Computed values

## bare (110) face of tungsten, tetrakis(ethylmethylamido)hafnium adsorbed on a full inhibitor layer of acetylacetone (enol) (bound by Hacac → C5H7O2* + ½ H2; 2.7 per nm²), less one molecule per cell,, 1.48 nm² surface unit cell
transition-state theory on optB88-vdW//r2SCAN+rVV10 results
remark: not checked against measurements; with estimated vibrations
Arrhenius activation energy of molecular desorption at 250 °C: 1.12 eV
common logarithm of k_des in s⁻¹ for the molecularly adsorbed species leaving intact at 150 °C: 7.1
common logarithm of k_des in s⁻¹ for the molecularly adsorbed species leaving intact at 250 °C: 9.7
common logarithm of k_des in s⁻¹ for the molecularly adsorbed species leaving intact at 350 °C: 11.4

## bare (110) face of molybdenum, bis(ethylcyclopentadienyl)ruthenium adsorbed on a full inhibitor layer of bis(dimethylamino)dimethylsilane (bound by SiMe2(NMe2)2 → SiC6H17N2* + ½ H2; 2.0 per nm²), less one molecule per cell,, 1.54 nm² surface unit cell
transition-state theory on r2SCAN+rVV10 results
remark: not checked against measurements; with estimated vibrations
Arrhenius activation energy of molecular desorption at 250 °C: 2.33 eV
log10 of the pre-exponential for desorption of the adsorbed molecule without reaction, in s⁻¹, at 250 °C: 18.4
common logarithm of k_des in s⁻¹ for the molecularly adsorbed species leaving intact at 150 °C: -9.4
common logarithm of k_des in s⁻¹ for the molecularly adsorbed species leaving intact at 250 °C: -4.1
common logarithm of k_des in s⁻¹ for the molecularly adsorbed species leaving intact at 350 °C: -0.5

## amorphous HfO₂ with 6.7 OH per 100 Å² of surface, tricarbonyl(trimethylenemethane)ruthenium adsorbed, 1.19 nm² surface unit cell
transition-state theory on HSE06-D3(BJ)//r2SCAN+rVV10 results
remark: not checked against measurements; one patch of a glass that a learned potential made
Arrhenius activation energy of molecular desorption at 250 °C: 0.96 eV
common logarithm of k_des in s⁻¹ for the molecularly adsorbed species leaving intact at 150 °C: 5.6
common logarithm of k_des in s⁻¹ for the molecularly adsorbed species leaving intact at 250 °C: 7.8
common logarithm of k_des in s⁻¹ for the molecularly adsorbed species leaving intact at 350 °C: 9.2
common logarithm of k_des in s⁻¹ for the molecularly adsorbed species leaving intact at 450 °C: 10.3

## dried a-SiO₂ with strained, exposed Si sites and 1.4 free OH/nm², tricarbonyl(trimethylenemethane)ruthenium adsorbed, 1.45 nm² surface unit cell
transition-state theory on r2SCAN+rVV10 results
remark: not checked against measurements; one patch of a glass that a learned potential made; the slab has a lower form
Arrhenius activation energy of molecular desorption at 250 °C: 0.59 eV
log10 of the pre-exponential for desorption of the adsorbed molecule without reaction, in s⁻¹, at 250 °C: 17.6
common logarithm of k_des in s⁻¹ for the molecularly adsorbed species leaving intact at 150 °C: 10.5
common logarithm of k_des in s⁻¹ for the molecularly adsorbed species leaving intact at 250 °C: 11.9
common logarithm of k_des in s⁻¹ for the molecularly adsorbed species leaving intact at 350 °C: 12.8

## bare (0001) face of ruthenium, HfCl4 adsorbed on a full inhibitor layer of diethyl disulfide (bound by Et2S2 → 2 C2H5S*; 2.5 per nm²), less one molecule per cell,, 1.57 nm² surface unit cell
transition-state theory on r2SCAN+rVV10 results
remark: not checked against measurements; with estimated vibrations
Arrhenius activation energy of molecular desorption at 250 °C: 3.06 eV
log10 of the pre-exponential for desorption of the adsorbed molecule without reaction, in s⁻¹, at 250 °C: 17.6
common logarithm of k_des in s⁻¹ for the molecularly adsorbed species leaving intact at 150 °C: -18.9
common logarithm of k_des in s⁻¹ for the molecularly adsorbed species leaving intact at 250 °C: -11.9
common logarithm of k_des in s⁻¹ for the molecularly adsorbed species leaving intact at 350 °C: -7.2

## amorphous TiO₂ with 4.1 OH per 100 Å² of surface, methoxo(methyl)bis(methylcyclopentadienyl)hafnium adsorbed, 1.46 nm² surface unit cell
transition-state theory on r2SCAN+rVV10 results
remark: not checked against measurements; one patch of a glass that a learned potential made
Arrhenius activation energy of molecular desorption at 250 °C: 1.48 eV
log10 of the pre-exponential for desorption of the adsorbed molecule without reaction, in s⁻¹, at 250 °C: 21.9
common logarithm of k_des in s⁻¹ for the molecularly adsorbed species leaving intact at 150 °C: 4.2
common logarithm of k_des in s⁻¹ for the molecularly adsorbed species leaving intact at 250 °C: 7.6
common logarithm of k_des in s⁻¹ for the molecularly adsorbed species leaving intact at 350 °C: 9.9
common logarithm of k_des in s⁻¹ for the molecularly adsorbed species leaving intact at 450 °C: 11.5

## bare TiN(100), tetrakis(dimethylamido)molybdenum adsorbed on a full inhibitor layer of bis(dimethylamino)dimethylsilane (bound by SiMe2(NMe2)2 → SiC4H12N* + C2H6N*; 1.1 per nm²), less one molecule per cell,, 1.78 nm² cell
transition-state theory on optB88-vdW//r2SCAN+rVV10 results
remark: not checked against measurements; with estimated vibrations
Arrhenius activation energy of molecular desorption at 250 °C: 2.90 eV
common logarithm of k_des in s⁻¹ for the molecularly adsorbed species leaving intact at 150 °C: -10.8
common logarithm of k_des in s⁻¹ for the molecularly adsorbed species leaving intact at 250 °C: -4.2
common logarithm of k_des in s⁻¹ for the molecularly adsorbed species leaving intact at 350 °C: 0.3

## bare WC(0001), ending in W, MoCl5 adsorbed, 0.88 nm² surface unit cell
transition-state theory on optB88-vdW//r2SCAN+rVV10 results
remark: not checked against measurements; a lower, reacted state exists; the adsorbed molecule has a nearly broken bond
Arrhenius activation energy of molecular desorption at 250 °C: 5.73 eV
common logarithm of k_des in s⁻¹ for the molecularly adsorbed species leaving intact at 150 °C: -49.5
common logarithm of k_des in s⁻¹ for the molecularly adsorbed species leaving intact at 250 °C: -36.4
common logarithm of k_des in s⁻¹ for the molecularly adsorbed species leaving intact at 350 °C: -27.6
common logarithm of k_des in s⁻¹ for the molecularly adsorbed species leaving intact at 450 °C: -21.2

## a-Si₃N₄ with 4.3 NH₂/nm² and 4.3 NH/nm², bis(tert-butylimido)bis(dimethylamido)molybdenum adsorbed on a full inhibitor layer of acetylacetone (enol) (bound by Hacac + NH2* → C5H7O2* + NH3; 3.4 per nm²), less one molecule per cell,, 1.16 nm² surface unit cell
transition-state theory on HSE06-D3(BJ)//r2SCAN+rVV10 results
remark: not checked against measurements; crowded by its periodic images; one patch of a glass that a learned potential made; the slab has a lower form; with estimated vibrations
Arrhenius activation energy of molecular desorption at 250 °C: 0.78 eV
common logarithm of k_des in s⁻¹ for the molecularly adsorbed species leaving intact at 150 °C: 10.4
common logarithm of k_des in s⁻¹ for the molecularly adsorbed species leaving intact at 250 °C: 12.2

## amorphous Al₂O₃ with 7.2 OH per 100 Å² of surface, H2 adsorbed on a full inhibitor layer of (dimethylamino)trimethylsilane (bound by SiMe3(NMe2) + H* → SiC3H9* + C2H7N; 2.7 per nm²), 1.11 nm² surface unit cell
transition-state theory on r2SCAN+rVV10 results
remark: this method missed its lab check on layers' densities and losses; one patch of a glass that a learned potential made; the slab has a lower form
Arrhenius activation energy of molecular desorption at 250 °C: 0.01 eV
log10 of the pre-exponential for desorption of the adsorbed molecule without reaction, in s⁻¹, at 250 °C: 12.6
common logarithm of k_des in s⁻¹ for the molecularly adsorbed species leaving intact at 150 °C: 12.4
common logarithm of k_des in s⁻¹ for the molecularly adsorbed species leaving intact at 250 °C: 12.4
common logarithm of k_des in s⁻¹ for the molecularly adsorbed species leaving intact at 350 °C: 12.5
common logarithm of k_des in s⁻¹ for the molecularly adsorbed species leaving intact at 450 °C: 12.4

## Cu₂O(100) with bridging OH at an areal density of 5.6/nm², standing in for copper's native oxide, bis(acetylacetonato)dicarbonylruthenium adsorbed, 1.43 nm² surface unit cell
transition-state theory on HSE06-D3(BJ)//r2SCAN+rVV10 results
remark: not checked against measurements
Arrhenius activation energy of molecular desorption at 250 °C: 1.10 eV
common logarithm of k_des in s⁻¹ for the molecularly adsorbed species leaving intact at 150 °C: 6.1
common logarithm of k_des in s⁻¹ for the molecularly adsorbed species leaving intact at 250 °C: 8.6
common logarithm of k_des in s⁻¹ for the molecularly adsorbed species leaving intact at 350 °C: 10.3
common logarithm of k_des in s⁻¹ for the molecularly adsorbed species leaving intact at 450 °C: 11.5

## hydroxylated monoclinic ZrO₂ (1̄11) surface with a bridging OH density of 4.5 nm⁻², MoO2Cl2 adsorbed on a full inhibitor layer of aniline (bound by aniline + OH* → C6H6N* + H2O; 2.3 per nm²), less one molecule per cell,, 1.33 nm² surface unit cell
transition-state theory on rev-vdW-DF2//r2SCAN+rVV10 results
remark: not checked against measurements; with estimated vibrations
Arrhenius activation energy of molecular desorption at 400 °C: 1.75 eV
common logarithm of k_des in s⁻¹ for the molecularly adsorbed species leaving intact at 250 °C: 1.8
common logarithm of k_des in s⁻¹ for the molecularly adsorbed species leaving intact at 400 °C: 5.6
common logarithm of k_des in s⁻¹ for the molecularly adsorbed species leaving intact at 550 °C: 8.0